Formula; Functional; Remark; Result
interface of β-AlInxGa1−xO3 (x = 0.25) with β-(AlxGa1−x)2O3 (x = 0.125), strained to β-AlIn0.25Ga0.75O3 (010); a dielectric-dependent hybrid+SOC; -; "electron barrier from the first layer into the second -0.355 eV; calculated first layer's gap 5.796 eV; calculated second layer's gap 5.318 eV"
BiAlO3/La0.5Bi0.5GaO3 on BiAlO3(001); a dielectric-dependent hybrid+SOC; this method failed a lab check: barrier for electrons; electron barrier from the first layer into the second 0.517 eV
interface of InxAl1−xP (x = 0.4375) with InxAl1−xP (x = 0.3125), strained to GaAs (001); HSE06+SOC; -; "electron barrier from the first layer into the second -0.086 eV; hole barrier from the first layer into the second -0.004 eV; calculated first layer's gap 2.177 eV; calculated second layer's gap 2.087 eV"
interface of lanthanum aluminate with NaxAg1−xSbO3 (x = 0.5), strained to Na0.5Ag0.5SbO3 (001); a dielectric-dependent hybrid+SOC; this method failed a lab check: barrier for electrons; electron barrier from the first layer into the second -3.347 eV
interface of lead titanate with BaxSr1−xTiO3 (x = 0.5), strained to NdGaO3 (001); a dielectric-dependent hybrid+SOC; this method failed a lab check: barrier for electrons; electron barrier from the first layer into the second -0.008 eV
interface of aluminum arsenide with InxAl1−xP (x = 0.3125), strained to GaAs (001); HSE06+SOC; -; "electron barrier from the first layer into the second -0.135 eV; hole barrier from the first layer into the second 0.250 eV; calculated first layer's gap 1.971 eV; calculated second layer's gap 2.087 eV"
interface of SrZrxTi1−xO3 (x = 0.25) with calcium titanate, strained to NdGaO3 (001); a dielectric-dependent hybrid+SOC; this method failed a lab check: barrier for electrons; electron barrier from the first layer into the second 0.186 eV
interface of indium phosphide with In0.625Ga0.375As0.5625P0.4375, strained to InP (001); HSE06+SOC; -; "electron barrier from the first layer into the second -0.163 eV; hole barrier from the first layer into the second -0.307 eV; calculated first layer's gap 1.384 eV; calculated second layer's gap 0.915 eV"
interface of β-Al1.5In0.25Ga0.25O3 with β-AlGaO3, strained to β-Al0.25Ga1.75O3 (−201); a dielectric-dependent hybrid+SOC; -; "electron barrier from the first layer into the second -0.186 eV; calculated first layer's gap 6.293 eV; calculated second layer's gap 6.143 eV"
interface of potassium niobate with Ca0.5Pb0.5Zr0.75Ti0.25O3, strained to Ca0.5Pb0.5Zr0.75Ti0.25O3 (001); a dielectric-dependent hybrid+SOC; this method failed a lab check: barrier for electrons; electron barrier from the first layer into the second 1.296 eV
interface of gallium antimonide with Al0.875Ga0.125As0.5Sb0.5, strained to GaSb (001); HSE06+SOC; -; "electron barrier from the first layer into the second 0.122 eV; hole barrier from the first layer into the second 0.547 eV; calculated first layer's gap 0.589 eV; calculated second layer's gap 1.258 eV"
interface of AlxGa1−xN (x = 0.3125) with gallium nitride, strained to Al0.4375Ga0.5625N (0001); HSE06+SOC; -; "electron barrier from the first layer into the second -0.343 eV; calculated first layer's gap 3.898 eV; calculated second layer's gap 3.282 eV"
interface of In0.8125Al0.1875As0.4375P0.5625 with InxGa1−xAs (x = 0.5625), strained to InP (001); HSE06+SOC; -; "electron barrier from the first layer into the second -0.373 eV; hole barrier from the first layer into the second -0.325 eV; calculated first layer's gap 1.300 eV; calculated second layer's gap 0.601 eV"
InAs0.75Sb0.25/InAs on AlSb(001); HSE06+SOC; -; "electron barrier from the first layer into the second -0.066 eV; hole barrier from the first layer into the second 0.186 eV; calculated first layer's gap 0.056 eV; calculated second layer's gap 0.175 eV"
interface of potassium tantalate with LaAlxSc1−xO3 (x = 0.25), strained to KTaO3 (001); a dielectric-dependent hybrid+SOC; this method failed a lab check: barrier for electrons; electron barrier from the first layer into the second 2.595 eV
interface of InxAl1−xAs (x = 0.3125) with GaP1−xSbx (x = 0.5625), strained to In0.4375Ga0.5625As (001); HSE06+SOC; -; "electron barrier from the first layer into the second -0.028 eV; hole barrier from the first layer into the second -0.678 eV; calculated first layer's gap 1.798 eV; calculated second layer's gap 1.092 eV"